Calculations on the complex formed by a Si-on-Ga substitution and a C-on-N substitution in wurtzite GaN [P6₃mc, No. 186] with r2SCAN meta-GGA yield a (0/+) thermodynamic transition level above the valence band edge of -0.10 eV.

With DD-RSH-CAM, we obtain for a missing O atom in NdOCl [P4/nmm, No. 129] (remark: further charges may be stable; 4f levels left out) a (+/2+) thermodynamic transition level above the valence band edge of 3.95 eV, a (+/2+) thermodynamic transition level below the conduction band edge of 3.29 eV, a (0/+) thermodynamic transition level above the valence band edge of 4.91 eV and a (0/+) thermodynamic transition level below the conduction band edge of 2.33 eV.

Calculations on a N-on-O substitution in zircon-type YPO₄ with r²SCAN with HSE06 band edges yield a (0/+) thermodynamic transition level above the valence band edge of 1.43 eV, a (0/+) thermodynamic transition level below the conduction band edge of 6.39 eV, a (-/0) thermodynamic transition level above the valence band edge of 2.86 eV and a (-/0) thermodynamic transition level below the conduction band edge of 4.96 eV.

Calculations on a Li-on-Sr substitution in orthorhombic perovskite SrZrO₃ [Pnma, No. 62] with r²SCAN with HSE06 band edges yield a (-/0) thermodynamic transition level above the valence band edge of 0.85 eV and a (-/0) thermodynamic transition level below the conduction band edge of 4.46 eV.